Simulation summary

r2SCAN shifted to the HSE06 gap gives RbTa<sub>3</sub>O<sub>6</sub>(TeO<sub>3</sub>)<sub>2</sub> (space group Pbcm) a direct optical absorption onset E<sub>onset</sub> at 1 μm⁻¹ of 4.83 eV, a theoretical optical absorption onset relative to E<sub>g</sub> of 0.47 eV, a direct optical absorption onset E<sub>onset</sub> at 10 μm⁻¹ of 5.26 eV, a direct optical absorption coefficient α at λ = 589 nm of 0.00 per μm and an ideal solar conversion efficiency of a 0.5 micron thick PV cell without phonon-assisted absorption of 0.0 %.

r2SCAN shifted to the HSE06 gap gives NaPbClF<sub>2</sub> (space group Cmcm) a direct optical absorption onset E<sub>onset</sub> at 1 μm⁻¹ of 5.70 eV, a theoretical optical absorption onset relative to E<sub>g</sub> of 0.39 eV, a direct optical absorption onset E<sub>onset</sub> at 10 μm⁻¹ of 5.90 eV, a direct optical absorption coefficient α at λ = 589 nm of 0.00 per μm and an ideal solar conversion efficiency of a 0.5 micron thick PV cell without phonon-assisted absorption of 0.0 %.